According to DD-PBE0 on HSE06 geometries, a nearest-neighbor Ca_Zr–F_O pair in m-ZrO2 (charge 0, spin 1/2, on the O site with 3 Zr at a mean 2.09 Å, about C1 symmetry, nucleus: Zr with 7 O at 2.05 to 2.27 Å, 3.24 Å from the atom with the most spin) (remark: this charge is never the stable one; the isotropic part lacks core polarization) has a ⁹¹Zr dipolar hyperfine term T (A∥ = a_iso + 2T) of 0.10 MHz.